Calculated properties

Crystal; Space group; Case; Method; Result
MoPt2-type VPt2; Immm; (051) surface; r2SCAN; γ_surf 2.20 J/m²
La3MnSi5; P-62m; -; r2SCAN; net magnetization 0.29 Bohr magnetons per atom
La4YON4; I4/m; -; r2SCAN+rVV10; heat of formation -2.00 eV per atom
In3AsTe3; I-43m; -; r2SCAN+rVV10; incompressibility 34 GPa